Simulation summary

amorphous In-Ga-Zn oxide (In:Ga:Zn = 4:2:3), In atom (neighbours O at 2.05, 2.11, 2.11, 2.19 and 2.55 Å; nearest metal Zn at 3.05 Å; 4.22 Å from the defect) at an O vacancy (charge +1; the missing O was bonded to 1 In, 1 Ga and 1 Zn; nearest metals Ga at 1.7 Å, Zn at 1.9 Å, In at 2.1 Å, In at 3.2 Å and Ga at 3.3 Å) | HSE06 on r2SCAN geometries (remark: not checked against measurements; a learned potential made the glass; this method's Ga and In couplings were 30 to 70% too small in two measured radicals; the isotropic part lacks core polarization; this form is never the stable one in HSE06) | ¹¹⁵In hyperfine tensor average (A_xx + A_yy + A_zz)/3 43.7 MHz | ¹¹⁵In hyperfine coupling tensor principal component (smallest in magnitude) 42.2 MHz | principal hyperfine parameter A_ii of ¹¹⁵In (second largest in magnitude) 42.7 MHz | principal ¹¹⁵In hyperfine coupling constant of greatest magnitude 46.2 MHz
aluminium (space group Fm-3m), stretched along [100] with all other stress components relaxed to a constant 4 GPa hydrostatic pressure, stress and strain in excess of their hydrostatic values | r2SCAN meta-GGA (remark: past the first instability in r2SCAN) | deformation enthalpy at 35% elongation 410.5 meV atom⁻¹ | deformation enthalpy at 37.5% elongation 452.0 meV atom⁻¹ | deformation enthalpy at 40% elongation 492.9 meV atom⁻¹
a-HfO2 slab with 6.7 surface OH per nm², reaction O-H* + Hf(NMe2)4 → O-Hf(NMe2)3* + HNMe2 (Hf(NMe2)4 = tetrakis(dimethylamido)hafnium) at a full inhibitor layer of 3-hexyne (bound by hexyne + H* → C6H11*; 2.5 per nm²), 1.19 nm² supercell, gas pressure 10 Pa | transition-state theory on r2SCAN+rVV10 (remark: not checked against measurements; a surface atom is drawn up, over an unknown barrier; an unconfirmed saddle; one patch of a glass that a learned potential made; the top may be a constrained point on the way into the layer; with estimated vibrations) | base-10 logarithm of the per-site net rate in s⁻¹ at 150 °C, assuming no competing reactions -15.6 | base-10 logarithm of the per-site net rate in s⁻¹ at 250 °C, assuming no competing reactions -13.7 | base-10 logarithm of the per-site net rate in s⁻¹ at 350 °C, assuming no competing reactions -12.3
ordered Hf0.5Zr0.5O2 (space group Pc), C(O)–F(O) pair, ordered alloy, ground-state structure in each charge state | r2SCAN meta-GGA (remark: not checked against measurements) | defect relaxation volume in charge state -1 at E_F = E_VBM 7.1 Å^3 | ΔV_rel (q = -1, E_F = E_C) 5.0 Å^3 | slope of defect formation energy vs. (001) biaxial tensile strain, charge state -1, Fermi level at VBM -96 meV/% | dE_f/dε (uniaxial stress ∥ [100], tensile ε > 0, q = -1, E_F = E_VBM) 9 meV/%
[Ge(C2O4)(OH)2(H2O)2] = [Ge(C2O4)(OH)3(H2O)]⁻ + H⁺ in aqueous solution, ligand, in any protonation state: oxalate | r2SCAN-D4/SMD//B3LYP-D4 with 12 explicit outer waters (remark: the same calculation in ωB97M-V/SMD missed its lab check; the method's mean absolute error on like measurements is 2.6 log units) | acid dissociation exponent at 25 °C 0.3
Sn substituting for S in free-standing monolayer 2H-WS2 | r2SCAN+rVV10 (remark: not checked against measurements) | formation energy when neutral (from α-Sn and α-S) 3.48 eV
β-Si3N4(0001) with surface group densities of 6.0 nm⁻² (OH) and 6.0 nm⁻² (NH), (ethylcyclopentadienyl)(pyrrolyl)ruthenium adsorbed, A = 1.50 nm² per cell | optB88-vdW//r2SCAN+rVV10 (remark: not checked against measurements; the slab has a lower form) | non-dissociative adsorption energy (negative if bound) -1.21 eV
Mo((CH3)3CN)(N(CH3)2)2 adsorbed on Mo(110) | rev-vdW-DF2 | total net Bader charge summed over the adsorbate atoms -0.77 e | adsorbate-induced work function change, one adsorbate per 1.75 nm² -1.02 eV | wavenumber of the stiffest harmonic adsorbate mode 3022 cm-1
threefold-coordinated C atom (Si_3≡C•) near the interface of SiO2 on polar 4H-SiC faces, 0.8 Å into the 4H-SiC from interface 2, the C face, (000-1), of 4H-SiC against SiO2, total charge 0, reaction: C-H + H2O → C-OH + H2 | r2SCAN + transition-state theory with a kT/h prefactor (remark: one path at one site in one model; the reactants have a lower arrangement; not checked against measurements) | common logarithm of the forward rate coefficient in s⁻¹, with zero-point correction, at 125 °C -61.0 | common logarithm of the forward rate coefficient in s⁻¹, with zero-point correction, at 400 °C -30.6
decomposition of adsorbed CH2C(C)CH to adsorbed CH2CC and adsorbed CH on Ru(0001) with 3.9 preadsorbed O atoms per nm², in-plane cell area 1.02 nm² | optB88-vdW//rev-vdW-DF2 (remark: not checked against measurements) | reaction energy with each species adsorbed separately -0.25 eV
an interstitial H2 molecule in amorphous InGaZnO4 (cooled at 3 K/ps), mean over sites beside voids | r2SCAN + transition-state theory (remark: a learned potential made the glass; not checked against measurements) | log10 rate of the lowest-barrier H2 diffusion hop, in s⁻¹, charge state 0, T = 100 °C -0.3 | log10 rate of the lowest-barrier H2 diffusion hop, in s⁻¹, charge state 0, T = 250 °C 3.3 | log10 rate of the lowest-barrier H2 diffusion hop, in s⁻¹, charge state 0, T = 400 °C 5.3
ring-closed CH(SiI)CHCHCHCH adsorbed on the silicon-terminated (110) face of Mo3Si | rev-vdW-DF2 | largest C-C bond length inside the adsorbate 1.55 Å
amorphous In-Ga oxide (In:Ga = 1:2), O atom (bonded to 1 In and 2 Ga at 1.85 to 2.07 Å) (the higher in coupling of 2 such), defect-free, quenched sample 1 | LAK on r2SCAN geometries (remark: such values missed their lab check; a learned potential made the glass) | nuclear quadrupole coupling constant C_Q of ¹⁷O 6.12 MHz
amorphous InZnO_x (In/Zn = 1/3), O atom (neighbours Zn at 1.88 Å (which has 4 O), Zn at 1.98 Å (4 O), Zn at 2.05 Å (4 O), In at 2.28 Å (6 O)), pristine structure from quench run 3 | r2SCAN ΔSCF (remark: not checked against measurements; a learned potential made the glass) | O 1s chemical shift in binding energy, referenced to the average of all O sites in the defect-free film -0.20 eV
B20 AuBe, r2SCAN-relaxed structure | LAK | areal ballistic conductance for transport normal to the (001) plane 0.557 ×10¹⁵ S/m² | areal ballistic conductance for transport normal to the (110) plane 0.556 ×10¹⁵ S/m² | areal ballistic conductance for transport normal to the (111) plane 0.566 ×10¹⁵ S/m²
GaPd2 (space group Pnma), DFT-r2SCAN optimised structure, b_0 < a_0 < c_0 | HSE06 hybrid DFT | areal ballistic conductance for transport normal to the (111) plane 0.591 ×10¹⁵ S/m²
OZr3 (space group R-3c) | rev-vdW-DF2 | energy difference E(P6322) − E(this phase) 0.005 eV/atom | energy difference E(R32) − E(this phase) 0.000 eV/atom
(401)/[010] symmetric tilt GB of rutile SnO2 | HSE06 hybrid DFT (remark: not checked against measurements; a lower structure may exist; the cut leaves faces that lie above the crystal's plain ones) | work of separation (W_sep) 1.96 J m-2
aqueous reaction H2O2 + H14Si9 (SMILES [SiH2]1[SiH]2[SiH2][SiH]3[SiH2][SiH]1[SiH2][SiH]3[SiH2]2) → H2O + H14OSi9 (SMILES O[Si]12[SiH2][SiH]3[SiH2][SiH]([SiH2][SiH]1[SiH2]3)[SiH2]2), pure water as a continuum only, non-dissociated solutes at 1 mol/L | DLPNO-CCSD(T)/CBS//B3LYP-D4 plus ωB97M-V/SMD solvation (remark: checked against only a few measurements) | Gibbs free energy of reaction at 25 °C -404.3 kJ mol⁻¹
the reaction CH2CH* → C2H2* + H* on Al-terminated RuAl(100) | optB88-vdW//rev-vdW-DF2 (remark: the same calculation in rev-vdW-DF2 missed its lab check) | energy barrier for the surface reaction from the adsorbed initial state 1.07 eV
a shorted capacitor of wurtzite AlN (0001) between Ir(001) electrodes, 8 cation planes thick, fcc Ir strained to fit the film, abrupt single-domain model | r2SCAN+rVV10 (remark: this method missed its lab check; includes any change in the interface's bonding) | change in electron barrier height on polarisation reversal (pointing away from the electrode minus towards it) -0.55 eV | thick-film-scaled ΔΦ_B for electrons (P away from electrode − P toward electrode) -0.54 eV | effective electrode screening length (λ_eff) -0.018 Å
SiO2(101) (α-cristobalite, 4.9 F/nm²), etch step (*O)2SiF2 + COF2(g) → (*O)SiF3 + *OCOF (COF2 breaking the Si-O back bond; once the site has reacted with 1 HF), simulation cell of 1.63 nm² | HSE06-D3(BJ)//r2SCAN+rVV10 with a CCSD(T) cluster correction (remark: not checked against measurements) | adsorption energy of the pre-reaction complex (negative if exothermic) -0.22 eV | reaction energy from separated reactants to product -0.10 eV
elemental tantalum (space group Im-3m), free-standing (110) nanofilm (thickness 0.7 nm), slab of 3 atomic layers, ordered Cl adlayer (6.5 atoms/nm²) on the top surface, 300 K, transport along [1-1-1] | PBEsol + non-self-consistent spin-orbit coupling on rescaled r2SCAN geometries (remark: not checked against measurements) | ballistic conductance per width G/W at -0.2 eV relative to the Fermi level 9.25 G₀/nm | ballistic conductance per width G/W at -0.1 eV relative to the Fermi level 8.86 G₀/nm | ballistic conductance per width G/W at +0.1 eV relative to the Fermi level 8.86 G₀/nm | ballistic conductance per width G/W at +0.2 eV relative to the Fermi level 9.20 G₀/nm
conversion of adsorbed Ti(NH2)F to adsorbed Ti(HF)(NH) on the N/Ti-terminated TiN(100) surface | harmonic transition-state theory on RPBE//rev-vdW-DF2 (remark: probably too high; only an estimate, as no saddle converged; a reactant or product has no intact minimum) | log10 k_fwd (s⁻¹) at 200 °C -13.6 | log10 k_fwd (s⁻¹) at 300 °C -8.5 | log10 k_fwd (s⁻¹) at 400 °C -5.0